## adsorbed layer of Cl atoms on W(110), periodic surface cell of 1.14 square nanometres
rev-vdW-DF2 results
remark: lies above a mixture of thinner and denser layers in rev-vdW-DF2
WF at 11.4 per nm²: 5.25 eV
q_Bader per adsorbate (average, 11.4 nm⁻²): -0.51 e

## gas-phase reaction In(NMe2)2(OiPr) → In(NMe2)2 + OiPr
PBE0-D3(BJ) results
d(In-O) to the leaving ligand in the reactant: 1.994 Å
summed Wiberg-Mayer bond order to the departing ligand: 0.74
relaxed force constant of the cleaved bond, before cleavage: 270 N/m
net charge on the dissociating ligand in the undissociated reactant from Bader analysis: -0.65 e
electronic bond dissociation energy without fragment relaxation: 317 kJ mol⁻¹

## CSc2 (P-3m1)
rev-vdW-DF2 results
V/N: 17.7 Å^3/atom

## clean Cu(111), ordered monolayer of the thiol C6H5F9S (R-SH → RS* + ½ H2, R = 1H,1H,2H,2H-perfluorohexyl)
optB88-vdW on rev-vdW-DF2 geometries results
remark: this kind of calculation missed its lab check; without the metal adatoms that real thiolates bind
energetically most favorable coverage on a per-molecule basis (out of 2.6, 3.04 and 3.64): 3.04 molecules/nm²

## [Ru(S2O3)(H2O)5]⁺ in aqueous solution, octahedral, doublet, ligand bound by 1 S; ligand, in any protonation state: thiosulfate
B3LYP-D4/C-PCM with no outer waters results
Ru–S bond distance to the ligand: 2.252 Å
minimum Ru–O(H2O) bond distance: 2.075 Å
longest Ru–O(aqua) distance: 2.149 Å

## fcc Cu(111) / D022 Al3Ta(112) junction, written bottom/top, 15:3 surface unit cells matched, mismatch strain up to 2.4%, each crystal twisted by 11° from the previous one (close-packed rows)
DFT (r2SCAN) results
remark: this method missed its lab check; an idealized interface
work of adhesion between lower Cu and upper Al3Ta: 2.91 J/m²

## gas-phase reaction [Al(OMe)3]2 → 2 Al(OMe)3
a collision-limit estimate on ωB97M-V//PBE0-D3(BJ) results
remark: not checked against measurements
upper-limit estimate of log10(k∞ / s⁻¹) at T = 200 °C: -9.8
upper-limit estimate of log10(k∞ / s⁻¹) at T = 300 °C: -4.7
upper-limit estimate of log10(k∞ / s⁻¹) at T = 400 °C: -1.1

## B substituting for Si at the coincidence interface of B20 CoSi(001) with O-terminated α-quartz SiO2(0001), substituting for Si 3.3 Å from the interface plane, one solute atom per 1.54 nm², matched at 8:7 surface cells, rotated by 0°, SiO2 strained by 2.9% and 1.8%
DFT (r2SCAN) results
remark: not checked against measurements; an idealized interface, with no sites tried inside the SiO2; the partner has distorted; the host has moments that may be an artifact; the interface was relaxed in a higher electronic state
segregation energy relative to a substitutional site in bulk CoSi (negative = favorable segregation): -1.26 eV